Computed values

Formula & Case & Theory & Remark & ΔE$_{TS}$ (vs. separated reactants) [eV] & Change in transition-state energy on inhibition, inhibited minus uninhibited, most favourable site on each surface [eV] \\
\hline
amorphous HfO$_{2}$ surface with an OH density of 6.7 nm⁻² & reaction O-H* + Hf(OiPr)4 → O-Hf(OiPr)3* + iPrOH (Hf(OiPr)4 = tetraisopropoxohafnium) at a full inhibitor layer of (dimethylamino)trimethylsilane (bound by SiMe3(NMe2) + H* → SiC3H9* + C2H7N; 2.5 per nm²), 1.19 nm² of surface per supercell & optB88-vdW//r²SCAN+rVV10 & not checked against measurements; a surface atom is drawn up, over an unknown barrier; one patch of a glass that a learned potential made; the top may be a constrained point on the way into the layer & -0.25 & 2.34 \\